Simulation summary

amorphous InGaZnO4 of low density (4.75 g/cm³), O atom (bonded to 3 In and 1 Zn; 3.13 Å from the defect) at an O vacancy (charge +2; the missing O was bonded to 2 In and 2 Zn; nearest metals Zn at 1.9 Å, Zn at 2.3 Å, In at 2.3 Å, In at 3.0 Å and Zn at 3.3 Å) by r2SCAN (remark: not checked against measurements; a learned potential made the glass; the structure isn't a minimum in HSE06; includes a lasting rearrangement of the glass; without the cell's charged background, about 0.2 eV higher per unit of positive charge; with the core hole its sign may differ) → initial-state O 1s binding-energy shift (relative to its element's mean in the defect-free film) 0.98 eV, initial-state O 1s binding-energy shift (relative to the same atom without the defect) 0.11 eV